Simulation summary

Formula, Symmetry, Theory, Remark, Result
Ti2VReS8, "Imm2, #44", rVV10, -, volume 18.7 Å3/atom
Mo5W4, "P-3m1, #164", DFT (r2SCAN), -, electronic DOS in a window of about ±0.2 eV centered on the Fermi energy 0.494 states/eV per atom
MnCuPt6, "I4/mmm, #139", PBEsol+DMFT, -, largest lasting magnetic moment of any d shell in the paramagnetic regime 3.893 Bohr magnetons; max. instantaneous d moment 4.009 Bohr magnetons
Zr6GaP2, "P-62m, #189", DFT-PBEsol, -, ΔH_f -0.92 eV/atom
Pb2Cd3SeTe4, "Cm, #8", DFT (r2SCAN), -, orientationally averaged effective hole mass (harmonic average) 1.051 m_0
HfTaW6S12Se4, Imm2, rVV10, -, electronic DOS in a window of about ±0.4 eV centered on the Fermi energy 0.203 states/eV per atom
Ni3CuAl2, "P3m1, #156", MACE-MPA-0 (machine-learned potential), without LO-TO splitting, maximum zone-center phonon frequency (no LO-TO splitting) 335 cm^-1
GaSc3N4, Imm2, DFT-PBEsol, -, ΔH_f -1.51 eV/atom
WMoIr2Co4, Amm2, optB88-vdW, -, electronic DOS in a window of about ±0.2 eV centered on the Fermi energy 0.818 states/eV per atom; degree of spin polarisation around E_F 5.13 %; largest on-site spin moment 0.467 Bohr magnetons
Ca2AgPt3, "R-3m, #166", DFT (r2SCAN), -, density ρ 11.12 g/cm3; mean nearest-neighbour distance 2.879 Å; a 5.485 Å; lattice constant c 13.30 Å; mean distance d_avg of the 6 nearest atoms from the Ag site 2.724 Å
ScRhPtSn, "I-4m2, #119", DFT-PBEsol, -, average Fermi velocity 3.016 10⁵ m/s
Mo2Co3Al, "Cmmm, #65", DFT-PBEsol, -, volume 12.2 Å3/atom